Simulation summary

compound; symmetry; method; remark; formation energy referenced to the I-42m phases of CdIn2SiAs4 and CdIn2SiP4 [meV atom⁻¹]
CdIn2SiAsP3; Cm; mBEEF; doubtful: it includes the strain energy of another functional's geometry; 3.299